According to r2SCAN meta-GGA, an O atom (bonded to 4 In at 2.05 to 2.52 Å) in underdense amorphous InGaZnO4 of density 4.75 g/cm³ (melt-quench model no. 1, without defects) (remark: such values missed their lab check; a learned potential made the glass; the sign means little, as η is near 1) has an oxygen-17 quadrupolar coupling C_Q of -1.96 MHz and a quadrupolar asymmetry of 0.95.